Calculated properties

compound, space group, case, method, result
Pb3ZnSSe3, R3m, -, PET-OMat-S (machine-learned potential), enthalpy of formation -0.46 eV/atom
WMoSe4, -, "nanosheet, +2.25% in-plane uniaxial strain perpendicular to the shortest lattice vector, other dimensions fixed", SCAN, electron affinity 4.02 eV
InTiO3, "Pm-3m, No. 221", -, DFT-PBE, "near-Fermi-level density of states (DOS, window half-width ≈ 0.2 eV) 0.275 states/eV per atom"
Fe3Pb, "Fm-3m, No. 225", -, DFT-PBEsol, "near-Fermi-level density of states (DOS, window half-width ≈ 0.2 eV) 0.864 states/eV per atom; ⟨vF⟩ 3.281 10⁵ m/s; spin polarization P close to the Fermi level -42.79 %; maximum local spin moment 2.602 μ_B"